SrAuSbSe3(010) (P21/m), t_film = 6.0 Å by DFT-r2SCAN -> electron affinity 3.86 eV
SrAg5Se4(100) (Immm), t_film = 8.4 Å by DFT-PBEsol -> electron affinity 4.32 eV
ScTl5S4 (C2/m), atomically thin sheet, number of layers: 1 by DFT-HSE06 -> electron affinity 3.61 eV
Cu2CoBr4(101) (I-42m), t_film = 4.9 Å by DFT-HSE06 -> electron affinity 3.63 eV